Within HSE06@PBE, cubic SnGe₅N₈ (space group F-43m, cubic) (uniaxial [001] strain of -0.8%) is found to have a theoretical band gap of 2.5 eV.

monoclinic Ga₂AlP₃ (space group Cm, monoclinic) (Cm atomic arrangement with 44% mixed pairs) was studied in WC (remark: doubtful: it includes the strain energy of another functional's geometry), where its energy relative to the Cm order with 39% unlike pairs equals -0.343 meV/atom.

Within DFT-PBEsol, Pt2AgZn (space group Pmmm) is found to have a transverse speed of sound in a polycrystal of 1.768 km/s and an elastic Debye temperature of 241.5 K.

Within PET-OMAD-S (machine-learned potential), orthorhombic Na₂S (space group Pnma, orthorhombic) is found to have an energy relative to the Fm-3m structure of 27.90 meV/atom.